Compound; Space group; System; Functional; Remark; Result; measured
chalcopyrite CuGaSe2; I-42d; +1.5% biaxial strain in the (001) plane; r2SCAN+D4; -; lowest optical phonon at the zone centre (negative if imaginary) 64.04 cm⁻¹; -
ordered ZnS0.8Se0.2; R3m; -; DFT (PBE); -; "density 4.260 g/cm³; mean distance to the nearest neighbour 2.366 Å; lattice constant a 3.890 Å; lattice constant c 47.67 Å; mean distance from the Zn site to its 4 nearest neighbours 2.383 Å"; -
w-boron nitride; -; +2% [0001] uniaxial strain; PBE+D3(BJ); -; static dielectric constant 7.0; unstrained BN (phase not stated): static permittivity 4.2 (ceramic, 298 K)
Al2NP; P3m1; -; DFT (r2SCAN); without LO-TO splitting; highest zone-center phonon 665 cm-1; -